Relaxed structures from a DFT study of a C vacancy near the interface of SiO2 on 4H-SiC(1-100)

They can include metastable forms and reference structures, such as a clean host or a free molecule. Learned potentials proposed many of the starting structures, and made any amorphous part.

A periodic cell (C79H4O69Si112), relaxed in r2SCAN:
264
Lattice="12.3112 0 0 0 10.0772 0 -0.1149 0.7693 25.09" pbc="T T T"
Si 7.633 5.174 0.193
Si 4.541 5.287 0.174
C 7.772 7.079 0.21
C 1.502 7.192 0.237
C 4.619 7.2 0.15
H 3.045 10.041 0.17
Si 1.491 5.302 0.314
Si 10.762 5.153 0.352
C 10.755 7.044 0.371
Si 6.107 2.701 1.135
Si 3.038 2.793 1.125
C 6.085 4.585 1.056
C 9.165 4.551 1.13
Si 3.068 7.774 1.127
Si 6.176 7.782 1.052
Si -0.004 2.662 1.16
Si 9.198 2.707 1.226
C 0.001 4.547 1.178
C 3.045 4.687 1.185
Si 9.23 7.769 1.202
Si 12.293 7.771 1.183
C 3.055 9.642 1.194
C 12.247 9.65 1.193
C 6.18 9.666 1.156
C 9.207 9.664 1.179
Si 1.511 0.207 2.041
Si 4.605 0.216 2.017
C 1.539 2.099 2.033
C 4.563 2.113 2.003
Si 7.678 0.2 2.087
Si 10.737 0.197 2.098
C 7.645 2.096 2.065
C 10.755 2.092 2.075
C 6.165 7.128 2.848
Si 6.12 5.229 2.876
Si 9.194 5.224 2.918
Si 3.055 5.264 2.948
C -0.012 7.115 2.945
C 3.065 7.152 2.917
Si 12.294 5.214 2.952
C 9.229 7.121 2.955
Si 1.522 2.722 3.818
Si 4.581 2.723 3.796
Si 7.662 2.717 3.826
Si 10.752 2.717 3.837
C 1.52 4.611 3.846
C 4.593 4.613 3.806
C 7.655 4.605 3.8
C 10.738 4.606 3.822
Si 7.681 7.747 3.808
Si 1.525 7.762 3.827
Si 4.62 7.766 3.773
C 1.511 9.65 3.821
C 7.681 9.635 3.842
C 4.608 9.655 3.797
Si 10.77 7.745 3.852
C 10.749 9.633 3.857
Si -0.019 0.198 4.726
Si 3.06 0.201 4.692
Si 6.136 0.2 4.701
Si 9.214 0.192 4.734
C -0.021 2.098 4.715
C 3.053 2.097 4.698
C 6.122 2.093 4.687
C 9.209 2.09 4.716
Si 1.51 5.243 5.622
Si 4.593 5.243 5.583
Si 7.667 5.237 5.583
Si 10.745 5.241 5.605
C 1.527 7.137 5.613
C 4.619 7.139 5.555
C 7.688 7.129 5.582
C 10.778 7.131 5.639
Si 3.047 2.726 6.47
Si 6.13 2.717 6.455
Si 9.213 2.714 6.492
Si 12.278 2.728 6.489
C 3.053 4.612 6.502
C 6.125 4.604 6.461
C 9.208 4.603 6.482
C 12.27 4.621 6.509
Si 3.082 7.761 6.462
Si 6.154 7.758 6.457
Si 9.224 7.753 6.495
C -0.017 9.646 6.504
C 6.143 9.645 6.472
C 9.222 9.64 6.505
C 3.058 9.652 6.47
Si 0.012 7.761 6.552
C 4.593 2.095 7.321
Si 4.601 10.278 7.343
C 1.499 2.113 7.36
C 7.667 2.088 7.353
C 10.752 2.093 7.398
Si 1.517 10.29 7.367
Si 7.679 10.272 7.37
Si 10.758 10.271 7.4
Si 6.123 5.237 8.228
C 3.125 7.129 8.223
C 6.178 7.128 8.222
Si 3.047 5.246 8.292
Si 9.206 5.23 8.264
Si 12.259 5.256 8.301
C 9.232 7.124 8.269
C 0.041 7.146 8.387
Si 1.473 2.729 9.138
Si 4.595 2.731 9.071
Si 7.661 2.711 9.122
C 7.649 4.599 9.096
Si 4.666 7.745 9.109
C 4.604 9.636 9.109
C 7.683 9.637 9.144
C 1.526 9.68 9.137
Si 10.746 2.704 9.189
C 1.46 4.64 9.183
C 4.603 4.613 9.163
C 10.717 4.596 9.212
Si 10.749 7.744 9.202
Si 1.71 7.809 9.249
Si 7.691 7.751 9.151
C 10.759 9.631 9.18
C 3.051 2.099 9.896
C 6.103 2.082 9.954
C 9.188 2.071 10.026
Si 3.07 10.294 9.983
Si 6.13 10.276 9.991
Si 9.217 10.264 10.05
C -0.022 2.079 10.113
Si -0.01 10.241 10.075
Si 7.61 5.23 10.845
C 4.7 7.124 10.897
C 7.657 7.129 10.937
Si 4.607 5.242 10.97
Si 10.647 5.212 11.022
Si 1.286 5.29 10.985
C 10.637 7.101 10.99
Si 3.083 7.795 11.487
Si 2.986 2.742 11.592
Si 6.04 2.69 11.705
C 2.939 4.658 11.707
C 3.078 9.636 11.747
Si 9.184 2.65 11.806
C 9.066 4.527 11.782
Si 12.217 7.568 11.826
Si 6.158 7.816 11.832
C 6.121 9.691 11.763
C 9.203 9.663 11.837
Si 12.251 2.701 11.933
C 6.165 4.559 11.856
Si 9.134 7.793 11.881
C 0.015 9.501 11.853
C 12.147 4.566 11.982
C 1.581 2.042 12.636
C 4.476 2.148 12.576
C 7.567 2.107 12.633
Si 4.57 10.32 12.646
C 10.71 1.998 12.715
Si 1.568 10.196 12.666
Si 7.631 10.323 12.678
Si 10.76 10.2 12.783
O 2.93 7.031 12.971
O 8.662 4.938 13.149
Si 2.859 5.429 13.377
O 12.054 7.036 13.371
Si 7.118 4.442 13.52
O 6.342 7.504 13.467
O 8.933 7.546 13.515
H 10.668 2.369 13.749
Si -0.03 5.441 13.656
O 2.084 2.548 13.929
O 7.28 2.831 13.886
Si 3.719 2.876 14.093
H 4.594 9.867 14.051
O 1.48 5.272 14.198
O 1.728 9.707 14.201
O 7.592 9.716 14.195
O 3.915 4.524 14.259
Si 7.624 8.086 14.344
O 10.834 9.76 14.362
O 11.306 4.992 14.85
O 6.598 5.113 14.858
O 4.19 2.178 15.446
Si 1.781 8.966 15.63
O 2.844 7.721 15.678
O 7.637 7.808 15.938
O 0.263 8.473 15.948
Si 11.204 9.355 15.894
Si 11.307 4.629 16.423
Si 6.118 5.155 16.395
O 10.982 3.048 16.523
O 5.103 6.412 16.491
O 9.967 8.624 16.609
O 2.291 10.061 16.726
O 11.531 0.566 16.802
Si 4 7.525 16.818
Si 4.191 2.86 16.909
O 5.487 3.793 16.994
O 2.951 3.876 17.104
O 0.437 4.893 17.149
O 4.639 9.023 17.081
O 7.458 5.24 17.239
O 10.143 5.447 17.161
Si 8.505 8.335 17.244
Si 11.71 1.978 17.493
O 0.952 2.386 17.698
Si 3.593 10.141 17.7
Si 1.527 3.899 17.844
O 4.17 1.567 17.889
Si 8.795 5.523 18.046
O 7.79 9.635 17.956
O 3.227 7.123 18.19
O 8.648 7.134 18.362
O 11.073 2.092 18.965
O 8.873 4.356 19.186
O 3.197 9.6 19.18
O 1.795 4.296 19.385
Si 3.331 8.017 19.543
Si 8.025 10.191 19.498
O 9.602 9.788 19.62
O 7.889 1.772 19.794
O 4.815 7.758 20.125
Si 8.555 3.23 20.343
O 11.691 8.145 20.35
O 2.086 7.609 20.462
O 7.016 9.295 20.458
Si 11.29 2.138 20.568
Si 10.674 9.363 20.751
Si 1.205 4.326 20.888
O 9.906 2.77 21.114
O 0.199 3.071 21.059
O 0.399 5.731 21.066
Si 0.616 7.339 21.072
Si 6.107 8.05 21.052
O 11.542 10.697 21.084
O 6.929 6.656 21.233
O 7.78 4.158 21.466
O 2.448 4.143 21.946
O 9.661 8.968 21.939
Si 7.796 5.637 22.169
O 9.236 6.42 22.354
O 5.486 8.334 22.512
O 0.626 7.903 22.574
Si 9.373 7.888 23.07
O 2.943 8.972 23.111
Si 2.752 4.512 23.492
Si 1.413 8.799 23.644
Si 4.483 8.931 23.606
O 7.307 5.476 23.72
O 0.779 10.314 23.686
O 4.982 10.495 23.729
O 4.103 5.424 23.754
O 7.659 0.908 23.856
O 10.505 0.878 23.888
O 1.467 5.428 23.905
O 8 8.246 23.906
H 10.706 5.501 24.033
O 10.654 8.13 24.042
Si 11.993 1.047 24.565
Si 6.182 1.124 24.551
Si 9.082 1.215 24.6
O 2.867 3.267 24.569
O 5.967 2.734 24.744
O -0.084 2.667 24.768
O 9.093 2.837 24.814

A periodic cell (C79H4O69Si112), relaxed in r2SCAN:
264
Lattice="12.3112 0 0 0 10.0772 0 -0.1149 0.7693 25.09" pbc="T T T"
Si 7.63 5.158 0.188
Si 4.53 5.268 0.185
C 7.766 7.062 0.21
C 4.603 7.181 0.176
H 3.035 10.012 0.186
Si 1.482 5.278 0.322
C 1.492 7.169 0.25
Si 10.752 5.132 0.36
C 10.748 7.024 0.387
Si 6.097 2.682 1.145
Si 3.028 2.769 1.128
C 9.154 4.529 1.137
C 6.08 4.567 1.058
Si 3.055 7.748 1.149
Si 6.162 7.761 1.067
Si 12.296 2.636 1.165
Si 9.184 2.684 1.229
C 12.303 4.522 1.184
C 3.036 4.663 1.196
Si 9.215 7.746 1.206
Si 12.286 7.746 1.2
C 3.043 9.616 1.211
C 6.166 9.644 1.169
C 9.191 9.64 1.183
C 12.236 9.624 1.2
Si 4.592 0.19 2.033
C 1.529 2.073 2.037
C 4.552 2.09 2.012
Si 1.499 0.18 2.052
Si 7.664 0.177 2.095
Si 10.722 0.172 2.099
C 7.633 2.074 2.073
C 10.741 2.066 2.072
Si 6.109 5.204 2.887
Si 9.18 5.197 2.926
C 3.051 7.122 2.937
C 6.142 7.103 2.87
Si 3.045 5.234 2.962
Si 12.285 5.184 2.961
C 9.205 7.093 2.954
C 12.29 7.085 2.959
Si 1.511 2.689 3.824
Si 4.569 2.695 3.807
Si 7.649 2.69 3.834
Si 10.737 2.686 3.834
C 4.584 4.587 3.822
C 7.642 4.578 3.814
C 10.728 4.573 3.826
Si 1.516 7.73 3.846
Si 4.594 7.736 3.809
Si 7.661 7.72 3.817
Si 10.746 7.714 3.841
C 1.499 9.618 3.832
C 4.592 9.624 3.816
C 7.665 9.608 3.849
C 1.512 4.579 3.859
C 10.732 9.603 3.854
Si 3.045 0.164 4.712
Si 6.122 0.171 4.715
Si 9.199 0.164 4.734
Si 12.274 0.163 4.724
C 3.043 2.064 4.708
C 6.11 2.065 4.698
C 9.196 2.062 4.719
C 12.273 2.061 4.706
Si 1.505 5.205 5.639
Si 4.581 5.21 5.608
Si 7.653 5.208 5.6
Si 10.737 5.204 5.61
C 1.511 7.099 5.634
C 4.58 7.106 5.613
C 7.659 7.099 5.591
C 10.74 7.093 5.609
Si 3.035 2.69 6.479
Si 6.117 2.688 6.467
Si 9.201 2.684 6.493
Si 12.262 2.683 6.477
C 3.049 4.585 6.528
C 6.113 4.573 6.487
C 9.202 4.573 6.493
C 12.268 4.571 6.519
Si 3.036 7.721 6.549
Si 6.13 7.726 6.485
Si 9.2 7.722 6.483
Si 12.272 7.712 6.508
C 3.043 9.607 6.495
C 6.126 9.616 6.485
C 9.203 9.61 6.501
C 12.268 9.599 6.495
C 1.476 2.039 7.325
C 4.582 2.07 7.335
C 7.658 2.062 7.358
C 10.739 2.062 7.395
Si 1.494 10.228 7.367
Si 4.585 10.25 7.362
Si 7.665 10.246 7.373
Si 10.741 10.239 7.392
C 6.147 7.091 8.25
Si -0.038 5.186 8.32
Si 3.043 5.204 8.336
Si 6.114 5.202 8.262
Si 9.21 5.205 8.274
C 9.2 7.096 8.252
C 12.245 7.074 8.281
C 3.023 7.1 8.4
Si 1.474 2.625 9.085
Si 4.571 2.676 9.1
Si 7.656 2.693 9.125
C 7.658 4.58 9.114
C 1.472 9.604 9.142
C 4.611 9.598 9.118
C 7.676 9.615 9.145
Si 10.738 2.686 9.185
C 1.509 4.518 9.176
C 4.587 4.581 9.232
C 10.733 4.57 9.229
Si 4.654 7.741 9.168
Si 7.688 7.729 9.152
Si 10.709 7.709 9.162
C 10.746 9.605 9.168
Si 1.391 7.732 9.27
C 3.026 1.918 9.84
C 6.102 2.064 9.957
C 9.184 2.056 10.027
Si 3.049 10.131 9.987
Si 9.213 10.25 10.043
Si 6.134 10.262 10
C -0.036 2.072 10.099
Si -0.034 10.263 10.065
Si 7.675 5.23 10.858
C 7.787 7.124 10.937
C 4.918 7.218 10.923
Si 10.776 5.207 11.039
Si 4.69 5.37 11
C 10.747 7.098 10.967
Si 1.692 4.635 11.056
Si 2.828 2.563 11.511
Si 0.063 7.762 11.55
Si 6.024 2.696 11.697
C 2.95 5.728 11.733
Si 9.189 2.666 11.8
C 9.15 4.543 11.791
Si 6.342 7.86 11.829
C 3.061 9.436 11.784
C -0.018 9.595 11.836
C 6.169 9.715 11.781
C 9.228 9.669 11.828
C 6.201 4.567 11.87
Si 9.254 7.794 11.883
Si -0.055 2.648 11.95
C 0.015 4.548 11.982
Si 3.448 7.57 11.964
C 4.413 2.119 12.49
C 7.564 2.133 12.633
Si 4.571 10.278 12.62
C 1.527 1.882 12.685
C 10.689 2.025 12.726
Si 1.558 10.088 12.716
Si 7.67 10.35 12.687
Si 10.763 10.235 12.773
O 0.312 7.082 13.024
O 8.715 4.933 13.159
O 6.524 7.517 13.447
Si 7.161 4.459 13.526
O 9.09 7.56 13.528
Si 0.249 5.536 13.577
Si 3.11 5.663 13.569
O 3.72 7.195 13.586
H 10.653 2.415 13.753
O 2.056 2.574 13.872
O 7.29 2.847 13.894
Si 3.698 2.837 14.015
O 4.03 4.444 14.136
H 4.613 9.914 14.05
O 1.72 9.553 14.232
O 7.696 9.737 14.203
O 1.694 5.394 14.297
Si 7.767 8.106 14.348
O 10.84 9.755 14.338
O 11.495 5.291 14.778
O 6.67 5.158 14.862
O 4.152 2.158 15.388
Si 1.723 8.93 15.715
O 2.698 7.647 15.896
O 7.714 7.828 15.942
Si 11.188 9.447 15.892
O 0.187 8.493 16.017
Si 11.397 4.804 16.327
O 11.097 3.208 16.379
Si 6.134 5.17 16.381
O 5.071 6.394 16.455
O 11.583 0.719 16.664
O 9.951 8.802 16.672
O 2.257 10.089 16.73
Si 4.199 2.866 16.84
O 5.522 3.768 16.906
Si 3.987 7.498 16.881
O 2.995 3.933 17.042
O 10.143 5.52 17.043
O 0.492 5.028 17.142
O 4.605 9.017 17.057
O 7.434 5.297 17.283
Si 8.512 8.391 17.275
Si 11.746 2.116 17.39
O 0.98 2.505 17.669
Si 3.58 10.156 17.677
O 4.165 1.584 17.837
Si 1.582 4.007 17.808
Si 8.831 5.567 17.998
O 7.739 9.648 18.003
O 3.346 7.079 18.31
O 8.704 7.17 18.36
O 11.065 2.156 18.852
O 8.942 4.389 19.126
O 3.201 9.623 19.163
O 1.884 4.383 19.349
Si 8.023 10.234 19.526
Si 3.365 8.062 19.597
O 9.596 9.813 19.625
O 7.906 1.821 19.78
O 4.836 7.869 20.218
Si 8.598 3.279 20.295
O 11.707 8.174 20.341
Si 11.32 2.179 20.458
O 2.099 7.672 20.494
O 7.044 9.362 20.537
Si 10.693 9.397 20.736
Si 1.249 4.361 20.836
O 0.247 3.097 20.929
O 11.57 0.666 20.995
O 9.955 2.813 21.048
O 0.425 5.753 21.029
Si 0.624 7.364 21.068
Si 6.144 8.107 21.123
O 6.959 6.704 21.247
O 7.827 4.209 21.417
O 2.452 4.153 21.937
O 9.717 9.002 21.957
Si 7.83 5.668 22.16
O 9.269 6.448 22.348
O 0.612 7.887 22.585
O 5.536 8.336 22.599
Si 9.405 7.91 23.076
O 2.939 8.94 23.124
Si 2.745 4.503 23.491
Si 4.473 8.92 23.642
O 7.335 5.469 23.707
Si 1.406 8.776 23.656
O 0.771 10.292 23.692
O 4.094 5.415 23.762
O 4.944 10.494 23.757
O 7.637 0.888 23.865
O 10.492 0.862 23.895
O 1.457 5.411 23.91
O 8.025 8.247 23.914
H 10.693 5.486 24.039
O 10.677 8.128 24.063
Si 11.982 1.023 24.57
Si 6.163 1.109 24.564
Si 9.064 1.193 24.605
O 2.859 3.254 24.567
O -0.091 2.642 24.773
O 5.957 2.719 24.754
O 9.072 2.816 24.816

A periodic cell (C79H4O69Si112, charge +3, net moment 1 μB), relaxed in r2SCAN:
264
Lattice="12.3112 0 0 0 10.0772 0 -0.1149 0.7693 25.09" pbc="T T T"
C 4.632 7.188 0.149
Si 7.627 5.134 0.158
Si 4.536 5.271 0.159
C 7.812 7.046 0.15
C 1.494 7.182 0.233
H 3.047 10.031 0.169
Si 10.749 5.108 0.324
Si 1.49 5.289 0.299
C 10.739 7.008 0.329
C 6.085 4.576 1.048
Si 6.104 2.689 1.132
Si 3.036 2.785 1.109
C 9.158 4.536 1.124
Si 3.066 7.766 1.128
Si 6.161 7.787 1.079
Si 9.19 2.689 1.224
Si 12.304 2.651 1.151
C -0.005 4.541 1.168
C 3.044 4.678 1.181
Si 9.22 7.797 1.229
Si 12.299 7.78 1.188
C 3.054 9.632 1.193
C 12.241 9.645 1.187
C 6.184 9.657 1.156
C 9.206 9.661 1.174
Si 1.509 0.2 2.035
Si 4.6 0.208 2.018
C 1.537 2.092 2.029
C 4.56 2.103 2.003
Si 7.671 0.198 2.091
Si 10.737 0.197 2.096
C 7.641 2.087 2.07
C 10.752 2.085 2.073
Si 6.118 5.215 2.869
Si 9.186 5.209 2.908
Si 12.287 5.202 2.94
Si 3.053 5.251 2.94
C 3.061 7.141 2.918
C 6.159 7.118 2.86
C 9.214 7.111 2.945
C 12.286 7.105 2.938
Si 1.52 2.71 3.811
Si 4.578 2.712 3.793
Si 7.658 2.708 3.828
Si 10.747 2.707 3.833
C 1.516 4.6 3.839
C 4.592 4.603 3.804
C 7.652 4.598 3.8
C 10.733 4.596 3.815
Si 7.667 7.744 3.82
Si 10.758 7.741 3.841
Si 1.521 7.752 3.817
Si 4.605 7.758 3.784
C 1.506 9.638 3.821
C 4.603 9.643 3.805
C 7.677 9.627 3.848
C 10.743 9.625 3.855
Si 3.054 0.189 4.693
Si 6.13 0.192 4.707
Si 9.209 0.188 4.734
Si 12.287 0.19 4.718
C 3.05 2.083 4.702
C 6.118 2.084 4.693
C 9.207 2.083 4.721
C 12.288 2.085 4.714
Si 1.509 5.225 5.61
Si 4.596 5.225 5.578
Si 7.663 5.226 5.582
Si 10.737 5.224 5.592
C 1.514 7.121 5.611
C 4.601 7.124 5.581
C 7.673 7.119 5.594
C 10.751 7.116 5.617
Si 3.05 2.704 6.469
Si 6.13 2.706 6.458
Si 9.21 2.708 6.491
Si 12.275 2.706 6.483
C 3.056 4.596 6.496
C 6.124 4.594 6.467
C 9.207 4.598 6.485
C 12.271 4.597 6.5
Si -0.025 7.749 6.492
Si 3.06 7.748 6.471
Si 6.138 7.749 6.472
Si 9.209 7.748 6.491
C -0.028 9.631 6.505
C 3.051 9.631 6.485
C 6.135 9.634 6.484
C 9.216 9.634 6.508
C 4.592 2.079 7.333
C 1.499 2.078 7.368
C 7.667 2.083 7.36
C 10.752 2.091 7.404
Si 1.51 10.258 7.366
Si 4.597 10.264 7.352
Si 7.674 10.269 7.373
Si 10.749 10.272 7.395
Si 6.13 5.224 8.231
C 6.147 7.118 8.248
Si 3.069 5.213 8.274
Si 9.205 5.229 8.261
Si 12.25 5.217 8.274
C 3.066 7.11 8.294
C 9.213 7.124 8.274
C 12.27 7.111 8.312
Si 1.489 2.684 9.131
Si 4.603 2.703 9.082
Si 7.666 2.71 9.125
C 1.491 4.598 9.143
C 7.658 4.598 9.105
Si 4.637 7.744 9.137
Si 1.514 7.751 9.099
C 4.6 9.619 9.129
Si 10.745 2.713 9.188
C 4.612 4.595 9.174
C 10.727 4.608 9.219
Si 7.677 7.755 9.151
Si 10.719 7.762 9.179
C 1.502 9.616 9.186
C 7.682 9.637 9.152
C 10.756 9.642 9.185
C 3.054 2.049 9.923
C 6.113 2.074 9.97
C 9.197 2.085 10.035
Si 3.071 10.232 10.006
Si 6.136 10.271 10.001
C -0.012 2.101 10.118
Si -0.032 10.279 10.082
Si 9.211 10.282 10.055
Si 1.485 5.155 10.903
Si 7.648 5.23 10.852
C 4.691 7.105 10.929
C 7.684 7.134 10.938
Si 4.671 5.207 10.982
Si 10.704 5.248 11.021
C 10.69 7.145 10.999
Si 3.038 2.691 11.621
Si 6.076 2.68 11.723
C 3.036 4.618 11.749
Si 9.205 2.691 11.807
C 9.12 4.567 11.793
Si 3.278 7.758 11.849
C 3.058 9.569 11.798
C 6.139 9.681 11.773
C 9.218 9.703 11.85
Si -0.007 2.748 11.933
C 6.21 4.552 11.869
C -0.038 4.681 11.929
Si 6.207 7.815 11.854
Si 9.14 7.833 11.901
Si 12.106 7.843 11.893
C -0.011 9.644 11.887
C 4.514 2.096 12.6
C 7.606 2.122 12.65
C 1.617 2.055 12.664
C 10.74 2.106 12.732
Si 1.568 10.228 12.734
Si 4.611 10.288 12.679
Si 7.647 10.337 12.701
Si 10.733 10.312 12.826
O 8.697 4.952 13.157
O 3.206 6.938 13.236
O 0.051 7.114 13.296
Si 2.982 5.318 13.476
O 6.379 7.497 13.472
O 8.965 7.564 13.522
Si 7.156 4.456 13.554
Si 0.097 5.496 13.643
H 10.678 2.491 13.761
O 7.304 2.84 13.896
O 2.127 2.537 13.954
H 4.612 9.813 14.076
Si 3.775 2.771 14.155
O 1.567 5.222 14.221
O 1.731 9.71 14.241
O 7.603 9.718 14.205
O 4.024 4.405 14.31
Si 7.649 8.089 14.375
O 10.823 9.802 14.363
O 11.362 5.131 14.792
O 6.638 5.138 14.879
O 4.213 2.073 15.506
O 2.795 7.738 15.748
Si 1.757 8.992 15.704
Si 11.181 9.408 15.918
O 7.643 7.801 15.953
O 0.226 8.508 15.955
O 11.021 3.113 16.429
Si 11.326 4.702 16.375
Si 6.107 5.17 16.415
O 5.067 6.415 16.466
O 9.941 8.677 16.605
O 11.523 0.634 16.774
O 2.268 10.098 16.776
Si 4.197 2.841 16.947
Si 3.982 7.53 16.861
O 5.489 3.784 16.968
O 2.953 3.869 17.067
O 0.455 4.952 17.103
O 10.118 5.474 17.087
O 4.612 9.033 17.112
O 7.424 5.279 17.286
Si 8.499 8.35 17.268
Si 11.695 2.053 17.459
O 0.932 2.446 17.697
Si 1.532 3.948 17.822
Si 3.577 10.152 17.755
O 4.157 1.578 17.957
Si 8.803 5.538 18.035
O 7.757 9.639 17.958
O 3.235 7.107 18.237
O 8.679 7.147 18.37
O 11.022 2.148 18.915
O 8.908 4.364 19.162
O 3.173 9.592 19.22
O 1.804 4.363 19.355
Si 8.012 10.206 19.492
Si 3.321 8.012 19.584
O 9.588 9.785 19.599
O 7.889 1.782 19.771
O 4.806 7.77 20.168
Si 8.566 3.232 20.309
O 11.691 8.147 20.336
Si 11.284 2.161 20.518
O 2.082 7.601 20.51
O 7.019 9.312 20.471
Si 10.682 9.377 20.71
Si 1.205 4.34 20.856
O 0.209 3.076 20.995
O 11.544 10.715 21.026
O 9.907 2.777 21.101
O 0.378 5.729 21.075
Si 0.598 7.334 21.075
Si 6.115 8.064 21.056
O 6.946 6.673 21.226
O 7.772 4.153 21.428
O 2.441 4.143 21.926
O 9.688 8.978 21.929
Si 7.788 5.618 22.131
O 9.238 6.4 22.342
O 5.534 8.335 22.544
O 0.574 7.9 22.59
Si 9.37 7.87 23.005
O 2.946 8.933 23.107
Si 2.748 4.502 23.467
Si 1.412 8.79 23.625
Si 4.488 8.924 23.595
O 4.099 5.416 23.746
O 7.306 5.455 23.691
O 0.788 10.307 23.687
O 4.96 10.493 23.741
O 7.652 0.887 23.854
O 10.504 0.866 23.883
O 1.466 5.42 23.897
O 8.027 8.25 23.92
H 10.698 5.472 24.002
O 10.592 8.15 24.071
Si 11.995 1.046 24.547
Si 6.174 1.118 24.538
Si 9.078 1.21 24.578
O 2.864 3.262 24.559
O 5.97 2.726 24.745
O -0.088 2.662 24.763
O 9.084 2.828 24.811
